Relaxed structures from a DFT study of S on Zn's site at the S core of the 30° Shockley partial in ZnS (F-43m)

They can include metastable forms and reference structures, such as a clean host or a free molecule. Learned potentials proposed many of the starting structures, and made any amorphous part.

The defect in the dipole's cell (S289Zn287), relaxed in r2SCAN:
576
Lattice="20.4859 -18.6917 0.9476 19.2474 18.6917 -1.1336 0 0 15.2456" pbc="T T T"
Zn 12.665 9.67 -0.458
Zn 25.895 9.767 -0.509
S 12.686 12.031 -0.457
S 25.875 12.062 -0.463
S 21.557 5.831 -0.358
Zn 17.115 6.585 -0.361
Zn 23.735 6.637 -0.415
S 17.098 8.924 -0.394
S 23.707 8.951 -0.431
Zn 19.3 9.709 -0.386
S 19.304 12.042 -0.367
Zn 14.905 12.794 -0.383
Zn 21.511 12.841 -0.39
Zn 21.621 3.506 -0.274
S 21.531 15.17 -0.327
Zn 17.172 15.933 -0.293
S 24.033 -0.404 -0.074
Zn 13.135 0.402 -0.052
Zn 19.62 0.386 -0.091
Zn 26.158 0.443 -0.101
Zn 17.558 -2.728 0.09
Zn 24.206 -2.743 0.114
S 15.379 -3.501 0.154
S 28.752 -3.45 0.222
Zn 28.737 -5.839 0.31
S 13.247 -6.608 0.38
S 11.077 -9.693 0.489
Zn 30.989 -2.78 0.545
Zn 8.815 -5.75 0.626
S 35.433 -3.549 0.633
S 8.772 -3.513 0.744
Zn 4.506 -2.727 0.761
S 31.179 -0.402 0.814
S 37.767 -0.415 0.765
Zn 35.603 0.383 0.81
S 4.582 -0.387 0.855
Zn 9.056 0.15 0.909
Zn 2.423 0.403 0.921
S 35.744 2.712 0.99
Zn 4.837 3.505 1.097
Zn 31.47 3.609 1.122
S 9.36 2.555 1.19
S 31.446 5.902 1.192
Zn 29.256 0.63 1.322
Zn 7.125 6.574 1.253
S 29.256 2.874 1.356
S 11.558 5.741 1.411
Zn 27.02 6.689 1.368
S 27.004 8.985 1.384
Zn 24.792 12.859 1.447
Zn 11.579 3.354 1.464
S 24.853 5.854 1.489
Zn 13.762 6.535 1.495
Zn 20.432 6.604 1.546
S 13.771 8.896 1.455
S 20.405 8.933 1.519
Zn 15.978 9.676 1.509
Zn 22.6 9.732 1.481
S 15.998 12.023 1.524
S 22.588 12.051 1.511
Zn 18.209 12.812 1.543
S 16.125 2.704 1.603
S 22.742 2.715 1.641
Zn 18.308 3.484 1.634
Zn 24.889 3.543 1.563
S 18.242 5.819 1.552
S 18.247 15.151 1.607
Zn 20.463 15.956 1.589
S 20.741 -0.401 1.828
S 27.329 -0.387 1.833
Zn 16.321 0.367 1.818
Zn 22.902 0.392 1.815
S 14.172 -0.411 1.877
S 23.085 -15.95 2.031
S 18.695 -3.506 1.997
S 25.363 -3.495 2.038
Zn 20.875 -2.733 1.98
Zn 18.707 -15.173 2.066
S 18.762 -12.843 2.135
S 25.376 -12.839 2.118
Zn 20.971 -12.055 2.105
S 20.987 -9.719 2.122
Zn 23.194 -8.949 2.126
S 16.551 -6.611 2.148
S 23.189 -6.605 2.089
Zn 25.393 -5.851 2.128
Zn 18.739 -5.834 2.088
Zn 27.568 -2.757 2.09
Zn 14.198 -2.75 2.074
Zn 14.41 -12.03 2.218
S 27.624 -9.752 2.192
Zn 16.581 -8.929 2.172
S 29.848 -6.621 2.232
S 14.387 -9.724 2.255
Zn 29.836 -8.995 2.283
Zn 9.959 -8.929 2.416
Zn 12.146 -5.898 2.354
Zn 32.071 -5.892 2.391
S 9.936 -6.643 2.472
S 12.172 -3.673 2.502
S 32.108 -3.526 2.452
Zn 34.348 -2.775 2.541
Zn 7.715 -2.756 2.598
S 5.496 -3.524 2.685
S 34.48 -0.426 2.704
Zn 32.353 0.428 2.743
Zn 38.877 0.391 2.679
S 1.312 -0.395 2.819
S 7.811 -0.428 2.762
Zn 5.694 0.391 2.77
Zn 34.696 3.526 2.906
S 5.938 2.731 2.997
S 32.481 2.736 3.011
Zn 8.225 3.376 3.08
Zn 30.348 6.678 3.118
S 8.228 5.764 3.152
Zn 28.12 3.639 3.276
S 28.142 5.922 3.262
Zn 10.443 6.528 3.299
S 10.452 8.904 3.253
Zn 25.899 9.77 3.298
S 25.888 12.074 3.343
S 12.768 2.661 3.406
S 14.909 5.797 3.411
Zn 23.734 6.639 3.397
S 17.094 8.916 3.418
S 23.71 8.955 3.381
Zn 12.663 9.668 3.353
Zn 19.296 9.704 3.425
S 12.685 12.029 3.354
S 19.3 12.038 3.447
Zn 14.903 12.793 3.429
Zn 21.505 12.839 3.423
S 26.011 2.742 3.474
Zn 14.956 3.447 3.488
Zn 21.618 3.506 3.537
S 21.556 5.831 3.454
Zn 17.107 6.575 3.451
S 21.512 15.169 3.498
Zn 17.17 15.934 3.519
S 10.916 -0.549 3.644
S 19.447 2.714 3.553
S 17.456 -0.403 3.734
S 24.031 -0.406 3.737
Zn 19.615 0.386 3.72
Zn 26.157 0.438 3.71
Zn 12.975 0.316 3.778
Zn 21.997 -15.171 3.939
S 22.015 -3.505 3.897
Zn 17.577 -2.733 3.906
Zn 24.205 -2.745 3.924
S 19.778 -15.965 3.965
S 22.062 -12.832 4.006
Zn 24.28 -12.064 4.021
Zn 17.681 -12.05 4.047
S 24.304 -9.716 4.034
Zn 19.88 -8.943 4.028
S 19.864 -6.612 3.994
S 26.527 -6.604 4.044
Zn 22.059 -5.843 3.987
S 15.425 -3.517 3.976
S 28.752 -3.451 4.032
S 15.477 -12.847 4.115
S 17.681 -9.725 4.071
Zn 26.521 -8.967 4.088
Zn 15.435 -5.826 4.066
Zn 28.737 -5.84 4.12
Zn 13.295 -8.985 4.197
S 13.288 -6.7 4.223
Zn 10.996 -2.735 4.239
S 11.078 -9.718 4.302
Zn 8.853 -5.831 4.388
S 35.432 -3.55 4.445
Zn 30.99 -2.781 4.356
S 8.803 -3.54 4.499
Zn 4.47 -2.711 4.594
S 31.181 -0.403 4.626
S 37.766 -0.415 4.577
Zn 35.602 0.384 4.621
S 4.569 -0.377 4.675
Zn 2.412 0.41 4.735
Zn 9.14 0.291 4.758
S 35.742 2.712 4.804
Zn 4.839 3.508 4.901
Zn 31.47 3.603 4.936
S 9.331 2.662 5.026
S 31.447 5.894 5.008
Zn 7.129 6.569 5.048
Zn 29.257 0.627 5.136
S 29.256 2.87 5.169
S 11.562 5.755 5.222
Zn 27.023 6.695 5.177
S 27.012 8.994 5.193
Zn 11.574 3.366 5.267
S 24.856 5.858 5.299
Zn 13.765 6.539 5.305
S 13.773 8.899 5.266
S 20.41 8.936 5.33
Zn 15.98 9.677 5.32
Zn 22.604 9.738 5.291
S 15.998 12.024 5.335
S 22.601 12.061 5.32
Zn 24.804 12.87 5.255
S 16.123 2.702 5.414
Zn 18.304 3.483 5.445
Zn 24.89 3.546 5.374
S 18.243 5.819 5.363
Zn 20.432 6.607 5.357
Zn 18.208 12.812 5.355
S 18.24 15.151 5.422
Zn 20.45 15.96 5.409
S 22.743 2.717 5.451
S 20.743 -0.401 5.638
S 27.329 -0.389 5.644
Zn 16.31 0.366 5.618
Zn 22.903 0.394 5.626
S 14.164 -0.421 5.678
S 23.084 -15.945 5.84
S 18.712 -3.51 5.814
S 25.365 -3.495 5.847
Zn 20.887 -2.732 5.794
Zn 18.706 -15.173 5.877
S 18.761 -12.843 5.946
S 25.377 -12.836 5.925
Zn 20.971 -12.056 5.915
S 20.987 -9.72 5.932
Zn 23.194 -8.95 5.936
S 23.189 -6.606 5.898
Zn 25.393 -5.852 5.938
Zn 18.75 -5.837 5.902
Zn 27.57 -2.757 5.9
Zn 14.255 -2.746 5.852
Zn 14.415 -12.052 6.041
S 27.624 -9.754 5.998
Zn 16.588 -8.938 5.987
S 16.567 -6.622 5.964
S 29.847 -6.62 6.043
S 14.402 -9.751 6.091
Zn 29.836 -8.995 6.092
Zn 12.16 -5.864 6.097
S 12.121 -3.581 6.11
Zn 9.971 -8.927 6.219
Zn 32.071 -5.891 6.202
S 9.954 -6.629 6.278
S 32.107 -3.526 6.264
Zn 34.347 -2.774 6.353
Zn 7.768 -2.696 6.406
S 5.554 -3.506 6.475
S 34.481 -0.425 6.517
Zn 38.871 0.394 6.492
S 1.306 -0.392 6.633
S 7.827 -0.385 6.553
Zn 5.697 0.407 6.577
Zn 32.354 0.429 6.557
Zn 34.698 3.523 6.724
S 5.929 2.746 6.813
S 32.482 2.737 6.827
Zn 8.2 3.433 6.909
Zn 30.352 6.687 6.928
S 8.221 5.804 6.971
Zn 28.122 3.646 7.087
S 28.145 5.93 7.072
Zn 10.446 6.54 7.109
S 10.454 8.914 7.064
Zn 25.904 9.772 7.107
S 12.769 2.667 7.213
S 14.912 5.802 7.222
Zn 23.737 6.642 7.207
S 17.099 8.92 7.229
S 23.715 8.96 7.191
Zn 12.665 9.672 7.163
Zn 19.3 9.708 7.236
S 12.686 12.033 7.166
S 25.893 12.079 7.151
Zn 14.904 12.795 7.24
Zn 21.512 12.844 7.232
S 26.014 2.747 7.285
Zn 14.957 3.452 7.296
Zn 21.619 3.508 7.348
S 21.559 5.834 7.265
Zn 17.11 6.578 7.261
S 19.307 12.043 7.257
S 21.532 15.174 7.3
Zn 17.167 15.936 7.334
S 19.449 2.714 7.363
S 10.927 -0.53 7.492
S 17.454 -0.402 7.537
S 24.036 -0.404 7.547
Zn 19.616 0.386 7.527
Zn 26.16 0.443 7.521
Zn 12.992 0.326 7.574
Zn 21.997 -15.168 7.749
S 22.029 -3.506 7.707
Zn 17.57 -2.729 7.7
Zn 24.215 -2.743 7.736
S 19.777 -15.963 7.776
S 22.063 -12.83 7.817
Zn 24.282 -12.062 7.83
S 24.305 -9.714 7.845
Zn 19.887 -8.946 7.842
S 19.873 -6.615 7.808
Zn 22.066 -5.844 7.8
S 15.405 -3.52 7.767
S 28.751 -3.449 7.844
S 15.481 -12.851 7.941
Zn 17.684 -12.054 7.861
S 17.688 -9.73 7.887
Zn 26.522 -8.966 7.894
S 26.527 -6.602 7.855
Zn 15.446 -5.834 7.867
Zn 28.737 -5.838 7.931
Zn 13.291 -8.951 7.993
S 13.271 -6.651 8.002
Zn 11.018 -2.723 7.993
S 11.081 -9.706 8.114
Zn 8.853 -5.828 8.191
Zn 30.989 -2.779 8.167
S 8.827 -3.531 8.292
S 35.43 -3.548 8.258
Zn 4.494 -2.707 8.384
S 31.179 -0.401 8.438
S 37.767 -0.413 8.391
Zn 35.603 0.383 8.436
S 4.571 -0.373 8.479
Zn 2.412 0.411 8.545
Zn 9.125 0.319 8.555
S 35.746 2.711 8.619
Zn 4.831 3.516 8.715
Zn 31.471 3.615 8.748
S 9.325 2.68 8.834
S 31.447 5.908 8.823
Zn 29.257 0.635 8.948
Zn 7.121 6.59 8.867
S 29.258 2.878 8.981
S 11.563 5.762 9.032
Zn 27.026 6.701 8.989
S 27.014 9.001 9.005
Zn 11.575 3.374 9.07
S 24.86 5.863 9.11
Zn 13.767 6.544 9.114
S 13.775 8.904 9.077
S 20.414 8.94 9.141
Zn 15.982 9.68 9.13
Zn 22.608 9.741 9.103
S 16.002 12.028 9.146
S 22.605 12.064 9.13
Zn 24.808 12.868 9.069
S 16.13 2.71 9.223
Zn 24.894 3.55 9.185
S 18.247 5.824 9.174
Zn 20.437 6.611 9.168
Zn 18.212 12.815 9.165
S 18.248 15.154 9.23
Zn 20.461 15.961 9.214
S 22.747 2.721 9.261
Zn 18.312 3.489 9.254
S 20.75 -0.398 9.444
Zn 16.328 0.377 9.426
Zn 22.909 0.398 9.435
S 14.179 -0.407 9.484
S 27.331 -0.385 9.456
S 18.722 -3.509 9.602
Zn 20.897 -2.729 9.597
S 23.08 -15.943 9.653
Zn 18.709 -15.173 9.691
S 25.375 -12.829 9.74
Zn 20.975 -12.055 9.729
S 20.992 -9.719 9.748
Zn 23.198 -8.949 9.75
S 23.192 -6.605 9.714
Zn 18.753 -5.837 9.71
S 25.366 -3.494 9.663
Zn 27.571 -2.754 9.714
Zn 14.279 -2.722 9.655
S 18.766 -12.843 9.761
S 27.623 -9.739 9.813
Zn 16.589 -8.938 9.796
S 16.566 -6.62 9.771
Zn 25.396 -5.851 9.751
S 12.139 -3.574 9.844
Zn 14.411 -12.025 9.853
S 14.39 -9.717 9.9
Zn 29.837 -8.988 9.904
S 29.848 -6.614 9.855
Zn 12.156 -5.865 9.901
Zn 9.971 -8.919 10.031
Zn 32.072 -5.888 10.014
S 9.953 -6.618 10.086
S 32.107 -3.523 10.076
Zn 34.346 -2.773 10.166
Zn 7.759 -2.701 10.21
S 5.555 -3.506 10.275
S 7.815 -0.384 10.344
S 34.479 -0.424 10.329
Zn 38.877 0.393 10.305
S 1.314 -0.391 10.447
Zn 5.682 0.414 10.388
Zn 32.353 0.432 10.367
Zn 34.698 3.531 10.532
S 5.928 2.75 10.624
S 32.483 2.741 10.636
Zn 8.195 3.448 10.718
Zn 30.352 6.706 10.743
S 8.22 5.814 10.784
Zn 28.123 3.653 10.898
S 28.148 5.938 10.884
Zn 10.447 6.545 10.919
S 10.454 8.917 10.875
Zn 25.907 9.78 10.923
S 12.779 2.684 11.018
S 14.916 5.811 11.032
Zn 23.741 6.647 11.02
S 17.1 8.925 11.04
S 23.718 8.964 11.003
Zn 12.667 9.675 10.974
Zn 19.302 9.711 11.047
S 12.687 12.035 10.976
S 25.897 12.087 10.966
Zn 21.514 12.845 11.044
S 26.016 2.75 11.096
Zn 14.969 3.465 11.105
S 21.563 5.839 11.076
Zn 17.115 6.584 11.072
S 19.309 12.045 11.067
Zn 14.906 12.796 11.051
S 21.535 15.175 11.107
Zn 17.171 15.936 11.142
S 19.457 2.722 11.173
Zn 21.627 3.514 11.159
S 10.93 -0.46 11.301
S 17.476 -0.393 11.342
Zn 19.635 0.396 11.335
Zn 26.16 0.445 11.333
S 24.034 -0.402 11.36
Zn 13.019 0.35 11.376
S 15.465 -3.518 11.53
S 22.018 -3.501 11.524
Zn 17.624 -2.718 11.497
Zn 24.208 -2.742 11.549
S 19.78 -15.964 11.59
Zn 21.999 -15.169 11.565
S 22.065 -12.831 11.632
Zn 24.284 -12.062 11.648
S 19.869 -6.609 11.621
Zn 22.064 -5.841 11.612
Zn 10.93 -2.666 11.636
S 15.48 -12.841 11.745
Zn 17.685 -12.049 11.673
S 17.686 -9.724 11.699
S 24.306 -9.714 11.66
Zn 26.523 -8.965 11.715
Zn 19.886 -8.942 11.653
S 26.528 -6.601 11.67
Zn 15.455 -5.833 11.677
Zn 28.738 -5.837 11.745
S 28.752 -3.448 11.657
Zn 13.284 -8.917 11.811
S 13.258 -6.603 11.827
S 11.079 -9.683 11.932
Zn 8.857 -5.82 12.008
Zn 30.989 -2.778 11.98
S 8.821 -3.521 12.1
S 35.433 -3.547 12.068
Zn 4.5 -2.71 12.198
S 31.179 -0.399 12.248
S 37.767 -0.414 12.201
Zn 35.603 0.385 12.245
S 4.587 -0.374 12.298
Zn 9.064 0.34 12.305
Zn 2.424 0.408 12.361
S 35.745 2.713 12.426
Zn 4.837 3.51 12.535
S 9.323 2.684 12.638
Zn 31.471 3.616 12.557
S 31.448 5.909 12.629
Zn 7.126 6.577 12.693
Zn 29.256 0.635 12.758
S 29.258 2.879 12.791
S 11.563 5.764 12.842
Zn 27.029 6.708 12.801
S 27.019 9.009 12.818
Zn 11.575 3.382 12.87
S 24.862 5.864 12.922
Zn 13.768 6.546 12.925
S 13.774 8.905 12.888
Zn 15.982 9.681 12.942
Zn 22.607 9.742 12.915
S 22.602 12.063 12.941
Zn 24.808 12.873 12.892
S 16.14 2.725 13.033
Zn 24.895 3.552 12.997
S 18.25 5.83 12.985
Zn 20.44 6.613 12.98
S 20.413 8.942 12.952
S 16.001 12.028 12.957
Zn 18.212 12.814 12.976
S 18.249 15.153 13.041
Zn 20.464 15.957 13.023
S 22.747 2.721 13.074
Zn 18.324 3.498 13.066
Zn 16.369 0.4 13.233
Zn 22.906 0.397 13.249
S 14.221 -0.383 13.274
S 20.745 -0.397 13.261
S 27.33 -0.385 13.268
S 12.244 -3.494 13.395
S 18.699 -3.5 13.436
Zn 14.425 -2.687 13.426
Zn 20.881 -2.729 13.418
S 23.086 -15.946 13.467
Zn 18.709 -15.172 13.502
Zn 20.974 -12.054 13.54
S 23.19 -6.603 13.525
Zn 18.749 -5.829 13.523
S 25.364 -3.493 13.474
Zn 27.569 -2.754 13.525
S 18.765 -12.842 13.571
S 25.378 -12.835 13.556
S 20.99 -9.718 13.558
S 27.625 -9.748 13.63
Zn 16.587 -8.929 13.609
Zn 23.196 -8.948 13.562
S 16.559 -6.609 13.587
Zn 25.394 -5.85 13.563
Zn 14.41 -12.02 13.659
S 14.389 -9.711 13.701
Zn 29.837 -8.992 13.718
S 29.848 -6.618 13.667
Zn 12.12 -5.835 13.748
Zn 32.072 -5.89 13.826
Zn 9.97 -8.883 13.854
S 9.934 -6.577 13.924
S 32.108 -3.525 13.887
Zn 34.348 -2.774 13.976
S 5.557 -3.506 14.08
Zn 7.803 -2.748 14.106
S 7.856 -0.405 14.149
S 34.48 -0.425 14.139
Zn 38.877 0.392 14.115
Zn 5.714 0.396 14.214
Zn 32.353 0.431 14.177
S 1.312 -0.394 14.254
Zn 34.697 3.53 14.341
S 5.938 2.735 14.439
S 32.482 2.74 14.444
Zn 30.351 6.699 14.55
Zn 8.215 3.405 14.555
S 8.226 5.781 14.605
Zn 28.122 3.649 14.709
S 28.146 5.933 14.695
Zn 10.446 6.534 14.736
S 10.454 8.908 14.689
S 12.782 2.699 14.828
S 14.915 5.814 14.844
S 26.014 2.747 14.908
Zn 14.981 3.472 14.92
S 11.063 -0.556 14.998
S 19.45 2.714 14.987
S 17.456 -0.397 15.167
S 22.016 -3.503 15.334
S 11.725 -2.488 15.286
S 19.78 -15.965 15.4
Zn 21.999 -15.171 15.376
S 22.063 -12.832 15.442
S 19.865 -6.609 15.432
Zn 22.061 -5.842 15.423
S 15.479 -12.843 15.549
Zn 24.281 -12.063 15.46
Zn 17.683 -12.048 15.482
S 17.683 -9.723 15.508
S 24.305 -9.715 15.471
Zn 26.521 -8.966 15.525
Zn 19.883 -8.941 15.464
S 26.527 -6.602 15.48
Zn 15.436 -5.818 15.492
Zn 13.279 -8.918 15.612
